First-principles data

At the DFT (PBEsol) level, the (110) surface of CdCN2 (space group I-42d) (6.9 Å film) shows a surface energy γ of 0.28 J/m².

According to r²SCAN+SOC, the (010) face of W2B3 (space group Imm2) (12.3 Å film) (remark: doubtful: it includes the strain energy of another functional's geometry) has a surface energy γ of 3.49 J/m².

At the hybrid DFT (HSE06) level, the (100) surface of BaCuPS4 (space group I-4) (10.1 Å film) shows a surface energy γ of 0.13 J/m².

At the DFT (r2SCAN) level, the (001) face of MoRh2O6 (space group P42/mnm) (9.0 Å film) shows a surface energy γ of 1.57 J/m².

At the PET-OMAD-S (machine-learned potential) level, the (11-20) face of GaRhCaSr (space group R3m) (6.4 Å film) shows a surface energy γ of 0.73 J/m².

At the r²SCAN+D3(BJ)-ATM level, the (110) face of Hf3Si (space group I-4) (7.6 Å film) shows a surface energy γ of 2.23 J/m².

According to PET-OMAD-S (machine-learned potential), the (100) face of WTi2CaO8 (space group C2/m) (7.0 Å film) has a surface energy γ of 0.34 J/m².

According to DFT (r2SCAN), the (010) face of GaZn3Cu (space group Cmcm) (11.5 Å film) has a surface energy γ of 1.02 J/m².

According to DFT (r2SCAN), the (100) face of CuNi2 (space group C2/c) (9.5 Å film) (remark: doubtful) has a surface energy γ of 2.29 J/m².

According to hybrid DFT (HSE06), the (110) face of Ru5Zr4Y (space group P4/mmm) (4.6 Å film) (remark: doubtful: it includes the strain energy of another functional's geometry) has a surface energy γ of 2.16 J/m².

At the MACE-MPA-0 (machine-learned potential) level, the (10-10) face of InCsBr3 (space group R-3) (7.0 Å film) shows a surface energy γ of 0.11 J/m².

According to PET-MAD-S 1.6+D3(BJ) (machine-learned potential), the (010) face of InHg2AgS4 (space group Cm) (4.1 Å film) has a surface energy γ of 0.35 J/m².

According to PET-MAD-S 1.6 (machine-learned potential), the (100) face of HgNaRb2F6 (space group I4/m) (9.2 Å film) has a surface energy γ of 0.43 J/m².

According to DFT (r2SCAN), the (001) surface of MoPt6Ni5 (space group Immm) (17.1 Å film) (remark: doubtful) has a surface energy γ of 2.20 J/m².

At the DFT (r2SCAN) level, the (11-20) face of La2SrP (space group R3m) (4.1 Å film) shows a surface energy γ of 0.74 J/m².

At the PET-MAD-S 1.6 (machine-learned potential) level, the (100) surface of Ti2TaAl9 (space group C2/m) (20.5 Å film) shows a surface energy γ of 1.65 J/m².